Computed values

| crystal | symmetry | system | method | remark | result |
|---|---|---|---|---|---|
| Ca2Mg6Y intermetallic | P6/mmm, #191 | (11-20) surface plane, 13.6 Å thin film | HSEsol | - | work function 3.63 eV |
| rhodium cobalt sulfide (RhCo8S8) | I4/mmm, #139 | substitutional Mn on the Co site (Mn_Co), 1 in every 16 substituted | r²SCAN | doubtful | mean distance from the doped site to its 4 nearest neighbours 2.262 Å |
| Ag3Al4 | R3 | neutral Al-on-Ag antisite, 28-atom cell | HSE | - | density of states within about 0.4 eV of the Fermi level 0.292 states/eV per atom |
| TiRhPdGa intermetallic | I-4m2, #119 | neutral Ti-on-Ga antisite defect (Ti_Ga), 32 atoms/cell | MS-B86bl | doubtful: the average over energy may be far from the value at the Fermi level itself, and can even change the other way | density of states within about 0.4 eV of the Fermi level 0.495 states/eV per atom |
| Sr3Al2Ge2 | Immm | (010) surface, 7.2 Å film | r²SCAN | - | mean distance to the nearest neighbour 2.845 Å; distance between the film's outermost nuclei 5.394 Å; shortest distance between two atoms 2.500 Å |
| magnesium gold germanide (MgAu6Ge) | P4/mmm, #123 | substitutional Sn on the Ge site (Sn_Ge), 1 in every 4 substituted | DFT-LDA | - | density of states within about 0.4 eV of the Fermi level 0.363 states/eV per atom |
| L12 GaPu3 | - | (111) surface plane, 5.1 Å thin film | GGA-PBEsol | not the ground state | density of states within about 0.2 eV of the Fermi level 4.270 states/eV per atom; spin polarisation near the Fermi level 80.44 % |
| Sc2GeTe | R3m, #160 | - | r²SCAN | - | density of states within about 0.2 eV of the Fermi level 0.196 states/eV per atom; mean Fermi velocity 4.336 10⁵ m/s |
| vanadium manganese gallium carbide (V3MnGa2C2) | P3m1, #156 | - | GGA-PBEsol | - | lattice constant a 2.898 Å; lattice constant c 12.53 Å |
| ordered Mg0.5Cd0.5S0.5Se0.5 | Pmc2_1, #26 | (010) surface plane, 21.5 Å thin film | HSE | - | surface energy 0.35 J/m2 |
| ZrS | - | (100) film, about 9 Å thick, with O for the outermost S | r²SCAN | - | density of states within about 0.2 eV of the Fermi level 0.577 states/eV per atom |
| strontium calcium hafnium oxide (SrCa5HfO8) | Immm, #71 | - | GGA-PBEsol | - | longitudinal speed of sound in a polycrystal 6.650 km/s; transverse speed of sound in a polycrystal 3.937 km/s; elastic Debye temperature 529.9 K |
| Co2Pt2NiAl5 | Amm2 | - | GGA-PBEsol | - | calculated band gap 0.00 eV |
| SrCuCo2F8 | Cmmm | (100) surface, 10.2 Å film | r²SCAN+rVV10 | - | electron affinity 5.76 eV |
| TmIn3 intermetallic | Pm-3m, #221 | - | r²SCAN | - | density of states within about 0.2 eV of the Fermi level 1.940 states/eV per atom; mean Fermi velocity 2.148 10⁵ m/s; spin polarisation near the Fermi level -78.25 %; largest spin moment on one atom 1.388 μB |
| ordered Hf0.75Ti0.25S0.5Se1.5 | P3m1, #156 | neutral Hf vacancy defect (Vac_Hf) (site 1 of 3), relative to the pure elements, supercell of 48 atoms | GGA-PBEsol | doubtful: it includes the strain energy of another functional's geometry | formation energy 7.25 eV |
| tantalum telluride (Ta2Te3) | - | neutral Ta vacancy defect (Vac_Ta) (11-fold site) in a sheet, 30-atom supercell, Ta-rich conditions | MACE-MPA-0 (machine-learned potential) | - | formation energy 1.07 eV |
| PtBr2I2 | C2/m | Al substituting for Pt, 1 in 5 | r²SCAN+D3(BJ) | - | lattice constant a 8.331 Å; lattice constant b 9.176 Å; lattice constant c 3.959 Å; mean distance from the doped site to its 6 nearest neighbours 2.661 Å; change in volume per atom 0.674 % |
| hafnium zirconium nitride (Hf2ZrN2) | R3m, #160 | (11-20) surface plane, 11.2 Å thin film | HSE | doubtful: it includes the strain energy of another functional's geometry | surface energy 2.35 J/m2 |
| Ca3Pd intermetallic | Pnma, #62 | (100) surface plane, 7.7 Å thin film | optPBE-vdW | doubtful: it includes the strain energy of another functional's geometry | surface energy 0.65 J/m2 |
| CaF2-type UN2 | - | (111) surface plane, 9.0 Å thin film | rSCAN | - | ionization potential 5.72 eV |
| La2Pd6Al intermetallic | P-3m1, #164 | (10-10) surface plane, 9.9 Å thin film | r²SCAN | - | density of states within about 0.2 eV of the Fermi level 0.428 states/eV per atom |
| lithium barium ruthenium oxide (LiBa3Ru2O9) | P-3m1, #164 | neutral Ba vacancy defect (Vac_Ba) (site 1 of 2), relative to the pure elements, supercell of 30 atoms | MACE-MPA-0 (machine-learned potential) | - | formation energy 7.23 eV |
| W2Al5 intermetallic | P4/mbm, #127 | - | EAM (force field) | - | shear modulus (Hill average) 29.99 GPa; Young's modulus (Hill average) 80.38 GPa; elastic constant C11 107.0 GPa; elastic constant C12 52.98 GPa; elastic constant C13 65.75 GPa; elastic constant C33 216.7 GPa |